formula; space group; theory; result
Cu3Si (tricopper silicide); C2/m; r2SCAN meta-GGA; resistivity–mean free path product along the worst axis 10.9 ×10⁻¹⁶ Ω m²
CeLaO2Cl2; P4mm; r2SCAN+U; "mean La Bader volume 18.9 Å³; mean Ce Bader volume 18.5 Å³; mean O Bader volume 12.8 Å³; mean Cl Bader volume 26.7 Å³"
HfMgF6; R-3; r2SCAN meta-GGA; computed energy band gap 8.5 eV
TaP2 (tantalum diphosphide); C2/m; r2SCAN meta-GGA; C46 24.2 GPa
KNi(N2HS2)(CN)2; P21/c; HSE06 hybrid DFT; computed energy band gap 2.5 eV
Rb2KIrCl6; P-3m1; r2SCAN+rVV10; energy offset between the first and second valence bands 0.00 eV
RuTaAs; Pnma; r2SCAN meta-GGA; bulk modulus 251 GPa
Sc2Ir3Ge; R-3m; r2SCAN meta-GGA; "imaginary part of the interband dielectric function at 0.5 eV 62; imaginary part of the interband dielectric function at 0.75 eV 67; imaginary part of the interband dielectric function at 1 eV 42; imaginary part of the interband dielectric function at 1.25 eV 36; imaginary part of the interband dielectric function at 1.5 eV 27; imaginary part of the interband dielectric function at 2 eV 21"
AgC3O5N5; P21/c; HSE06 hybrid DFT; computed energy band gap 2.7 eV
Sn5RhCa; P4/mmm; r2SCAN meta-GGA; "wavelength of the reflectance dip 390 nm; dip reflectance 57 %"
AgBaSe2; P4/mmm; r2SCAN+rVV10; "Se-site V_zz 36.6 ×10²¹ V/m²; (V_xx − V_yy)/V_zz at the Se site 0.03"
UAgTl2Br8; P2/m; r2SCAN+U; computed energy band gap 0.9 eV
SrZnIn; C2/m; r2SCAN meta-GGA; electronic density of states at the Fermi level N(E_F) 0.51 per eV per atom
OsSc4Cl4; C2/c; r2SCAN meta-GGA; "C44 26.2 GPa; C55 30.0 GPa; C66 43.8 GPa; C15 -6.1 GPa; C25 2.1 GPa; C35 -2.7 GPa"
Al3ZnNb2; P63/mmc; r2SCAN meta-GGA; "4d-projected electron count per Nb site in the occupied bands 4.5; occupied Nb 4d band center relative to the Fermi level -2.20 eV; 3d-projected electron count per Zn site in the occupied bands 9.9; occupied Zn 3d band center relative to the Fermi level -8.35 eV; 3p-projected electron count per Al site in the occupied bands 2.5; occupied Al 3p band center relative to the Fermi level -4.23 eV"
GaHf4Si; P4/mcc; r2SCAN meta-GGA; heat of formation -0.6 eV per atom
YCrBr6; C2; r2SCAN+U+rVV10; "hole effective mass m_h* at 2° to the [101] axis 1.1 mₑ; b-axis hole mass m_h,b 4.3 mₑ; m_h* along [10−1] 24 mₑ"
YEuLiS3; C2/m; HSE06 hybrid DFT; computed min. direct gap 0.90 eV
Fe5O3F7; C2; r2SCAN+U; computed min. direct gap 0.88 eV
FeZnRb2Cs4O5; Cm; r2SCAN+U; "minimum Fe–O interatomic distance 1.87 Å; minimum Zn–O interatomic distance 1.88 Å; minimum Rb–O interatomic distance 2.75 Å; minimum Cs–O interatomic distance 2.95 Å"
Pt7Hf; I4/mmm; r2SCAN meta-GGA; "Hf-site V_zz -4.26 ×10²¹ V/m²; (V_xx − V_yy)/V_zz at the Hf site 0.00; magnitude of the Hf quadrupole coupling constant 347 MHz; highest Hf NQR frequency 74.4 MHz"
Chevrel-phase Mo3Se4; -; r2SCAN meta-GGA; "imaginary part of the interband dielectric function at 3 eV 12; imaginary part of the interband dielectric function at 5 eV 12"
Pr2SiO4Te; P21/c; r2SCAN meta-GGA; electron effective mass m* 1.90 mₑ
IrRu2Cr; P4/mmm; r2SCAN meta-GGA; "magnitude of the Ru quadrupole coupling constant 26.1 MHz; highest Ru NQR frequency 6.96 MHz"
Cu2EuKF8; I422; r2SCAN+U; "minimum Cu–F interatomic distance 1.89 Å; minimum Eu–F interatomic distance 2.33 Å; minimum K–F interatomic distance 2.62 Å"
PaLa2NaO6; R3; r2SCAN meta-GGA; "hole eff. mass (ab plane) 6.8 mₑ; hole eff. mass (c direction) 9.0 mₑ"
SnAg2F7; C2/c; r2SCAN meta-GGA; "computed min. direct gap 0.46 eV; computed band gap including spin-orbit coupling 0.36 eV"
Zr4CTe5; C2/m; r2SCAN+rVV10; "unscreened intraband plasma energy 2.57 eV; minimum Drude plasma frequency over polarization directions 1.58 eV; first (lowest) plasmon energy 17.82 eV; solar absorptance of an opaque sample 58 %; luminous transmittance T_lum for a 10 nm thin film 36 %; bandwidth of hyperbolic dispersion 0.00 eV"
Bi2Rh2La; P21/m; r2SCAN meta-GGA; "CIE L* 73; color coordinate a* 1; colour coordinate b* 4; C* value in CIELAB color space 4"
Fe4V3; R-3; r2SCAN meta-GGA; "C11 265 GPa; C12 63.4 GPa; C13 58.3 GPa; C33 266 GPa; C44 93.6 GPa; C14 -4.2 GPa"
Sc2Hf2Sn2N; I4/mmm; r2SCAN meta-GGA; "magnitude of the Hf quadrupole coupling constant 3474 MHz; highest Hf NQR frequency 744 MHz; Sn-site V_zz -4.28 ×10²¹ V/m²; (V_xx − V_yy)/V_zz at the Sn site 0.00; N-site V_zz 2.82 ×10²¹ V/m²; (V_xx − V_yy)/V_zz at the N site 0.00"
Ti3CSb; Cmcm; r2SCAN meta-GGA; "unscreened intraband plasma energy 2.95 eV; minimum Drude plasma frequency over polarization directions 2.31 eV; first (lowest) plasmon energy 18.84 eV; solar absorptance of an opaque sample 48 %; luminous transmittance T_lum for a 10 nm thin film 31 %; bandwidth of hyperbolic dispersion 0.00 eV"